coherently strained V on Au(110), 3 ML film; r2SCAN+rVV10; surface work function 4.03 eV; nearest-neighbour distance between first-layer atoms and substrate Au atoms 2.74 Å; average Bader charge of the first-layer atoms 0.57 e; magnitude of the Hirshfeld spin moment per top-layer atom 2.18 μB; top-layer d-band center, εd − EF 0.86 eV
an adlayer of atomic I on Si-terminated TiSi(210) (axes b < c < a), 0.97 nm² cell; optB88-vdW//rev-vdW-DF2 (remark: not checked against measurements; lies above a mixture of thinner and denser layers in rev-vdW-DF2); mean reaction energy per adsorbate for forming the adlayer from I2(g), at 2.1 nm⁻² -1.61 eV
symmetric Σ17 (334) tilt boundary about [1-10] in rock-salt-structured TiN; RPBE (remark: not checked against measurements); interfacial energy of the grain boundary 2.006 J/m^2
Br⁻ production by DEA to gas-phase WCl₃Br with WCl₃ as the neutral fragment; B2GP-PLYP-D3(BJ)//ωB97X-D3(BJ) (remark: not checked against measurements); minimum energy thermochemically required for the reaction at 0 K 0.13 eV
gaseous SnFCl3, name: trichlorofluorotin; binary-encounter-Bethe (BEB) theory on Hartree-Fock orbitals with an ωB97M-V threshold; maximum of the total ionization cross section σ_ion(E) for electron collisions 12.2 Å²
amorphous In-Ga-Zn oxide (In:Ga:Zn = 4:1:1), In atom (bonded to 5 O; to 6 O without the defect; 3.97 Å from the defect) (the higher in coupling of 2 such) at an O vacancy (charge +2; the missing O was bonded to 2 In and 2 Ga; nearest metals Ga at 2.2 Å, In at 2.3 Å, In at 2.5 Å, Ga at 2.8 Å and Zn at 3.3 Å); r²SCAN (remark: such values missed their lab check, which had only other elements; a learned potential made the glass; includes a lasting rearrangement of the glass); ¹¹⁵In quadrupole coupling C_Q (eQV_zz/h) 208 MHz; η (EFG) 0.59
gaseous Co(OAc)⁺, cation of: (acetato)cobalt; ωB97M-V//ωB97X-D3(BJ); ground-state spin multiplicity (2S + 1) 4
gas-phase reaction GeH3(hmds) → GeH2 + SiMe3(NHSiMe3), hmds: bis(trimethylsilyl)amido; ωB97M-V//PBE0-D3(BJ) (remark: not checked against measurements); one-step enthalpy of the transition state relative to the reactants at 298 K 228.9 kJ mol⁻¹; single-step barrier height in Gibbs free energy at 298 K and 1 bar 229 kJ mol⁻¹; single-step barrier height in Gibbs free energy at 500 K and 1 bar 229 kJ mol⁻¹; single-step barrier height in Gibbs free energy at 700 K and 1 bar 230 kJ mol⁻¹
periclase (MgO), boron–vacancy complex (B_Mg–Vac_O), lowest-energy structure taken separately for each charge; r²SCAN (remark: not checked against measurements); relaxation volume ΔV_rel of the +3 charge state, Fermi energy at the valence band edge 10.4 Å3; relaxation volume of the defect with charge +3, electron chemical potential at the CBM 39.9 Å3; minimum dE_f/dε over defect orientations for biaxial tensile strain in the (001) plane, q = +3, EF at the VBM -213 meV/%; maximum dE_f/dε over defect orientations for biaxial tensile strain in the (001) plane, q = +3, EF at the VBM -120 meV/%; strain derivative of the defect formation energy for uniaxial stress along [110] (tensile strain positive), charge state +3, EF at the VBM, minimum over defect orientations -123 meV/%; upper limit over orientations of the formation energy vs. tensile strain slope, uniaxial stress along [110], charge +3, Fermi energy at the valence band edge -37 meV/%
monoclinic HfO₂, lanthanum atom occupying a hafnium lattice site, charge +1, spin 1, about C1 symmetry, nucleus: Hf with 7 O at 2.02 to 2.45 Å, 2.05 Å from the atom with the most spin; PBEsol on HSE06 geometries (remark: a lower, rearranged state exists; the isotropic part lacks core polarization); A_iso(¹⁷⁷Hf) -7.34 MHz; b(¹⁷⁷Hf) in A∥ = a + 2b -0.35 MHz
amorphous In-Ga-Zn oxide (In:Ga:Zn = 1:1:2), O atom (of a hydroxyl; neighbours Ga at 1.91 Å (which has 4 O), Zn at 2.00 Å (4 O); H at 0.968 Å; 0.97 Å from the defect) at interstitial H (charge +1; as a hydroxyl; nearest metals Ga at 2.4 Å, Zn at 2.5 Å, Ga at 3.2 Å, In at 3.3 Å and In at 3.6 Å); r²SCAN (remark: not checked against measurements; a learned potential made the glass; without the cell's charged background, about 0.2 eV higher per unit of positive charge; with the core hole its sign may differ); initial-state contribution to the O 1s binding energy shift from the average over O atoms in the defect-free film 1.44 eV; initial-state O 1s core-level shift (CLS) from the same atom's binding energy in the pristine structure 1.82 eV
Cu(P(CH3)3) adsorbed on Cu(111); rev-vdW-DF2 (remark: this method missed its lab check); energy of formation from Cu(s), CH₄(g), PH₃(g) and H₂(g) 0.52 eV